At the DFT (r2SCAN) level, monoclinic LiCo3O6 [C2/m] shows an energy of formation of -1.35 eV/atom. According to r2SCAN+U, Li4Cr3Ti3Nb2O16 [Cm] has an energy of formation of -2.77 eV/atom. According to DFT (r2SCAN), Mn2Pd4AlSn [P4/mmm] has an energy of formation of -0.62 eV/atom. According to hybrid DFT (HSE06), tetragonal LiAlTe2 [I-42d] has a computed least direct gap of 3.12 eV, a density of 4.00 g/cm³ and an energy above competing phases of -54 meV/atom. At the G0W0@r2SCAN (with r2SCAN's spin-orbit coupling added) level, Cs2Te [Fm-3m] shows a computed least direct gap by G0W0 with spin-orbit coupling of 3.75 eV and a computed excess of the least direct gap over the band gap by G0W0 with spin-orbit coupling of 0.42 eV. According to DFT (r2SCAN), orthorhombic SrIrIn2 [Cmcm] has a computed band gap of 0.00 eV. According to r2SCAN+rVV10, tetragonal CuGa2Te4 [I-42m] has an energy of formation of -0.28 eV/atom. At the hybrid DFT (HSE06) level, monoclinic Tb3Si2S8I [C2/c] (remark: 4f levels left out) shows a computed band gap of 3.38 eV. According to DFT (r2SCAN), a (210)-oriented B2 ZrCo surface [Pm-3m] has a work function of 3.77 eV. At the DFT (r2SCAN) level, interstitial B in Ni2Pt3 [P-1] shows a binding energy of one added B atom of -0.02 eV, a volume that one added B atom takes up of 7.2 Å³ and a change of the cell's net moment with one B atom added of -2 μB. According to r2SCAN+rVV10, a (001)-oriented tetragonal MgZn4Te5 surface [I-4m2] has a surface energy of 0.53 J/m2. According to DFT (r2SCAN), a (100)-oriented tetragonal ThCoSi3 surface [I4mm] (spin polarization neglected) has a surface energy of 1.41 J/m2. At the G0W0@r2SCAN level, KNaGeO3 [Pna21] (start: r²SCAN) shows a least direct gap by G0W0 from r2SCAN of 6.33 eV and an excess of the least direct gap over the band gap by G0W0 from r2SCAN of 0.00 eV. According to DFT (r2SCAN), hexagonal LiMn6Ge6 [P6/mmm] (elements: metals) has an energy of the cheapest swap of two unlike atoms of 0.91 eV. At the DFT (r2SCAN) level, rhombohedral RhPd [R-3m] shows a density of 12.14 g/cm³, an energy above competing phases of 44 meV/atom, a cohesive energy of 4.73 eV/atom and a states at Fermi level of 1.75 per eV per atom. According to DFT (r2SCAN), LaHf3N4 [P63/mmc] has a net moment of 0.00 μB/atom.